Simulation summary

[transition-state theory on r2SCAN+rVV10 (no better than guessing on published processes)] H-Si(100) (2×1, singly terminated dimer atoms) relative to a-SiO₂ at a surface OH coverage of 4.1 nm⁻², initial uptake of MoCl5 after the inhibitor acetic acid (100 Pa; a full layer wherever it stays), P_prec = 10 Pa (remark: this method missed its lab check on sticking probabilities; first steps on ideal surfaces, not a film's selectivity; one patch of a glass that a learned potential made; the limits are for a further step that takes 1 s or no time; the slab has a lower form; this approach missed its lab check on selectivity): lower limit of log₁₀[r_uptake(H-terminated Si)/r_uptake(SiO₂)] at 250 °C = 6.3, log10 uptake rate ratio (H-terminated Si/SiO₂, 250 °C, upper bound) = 12.9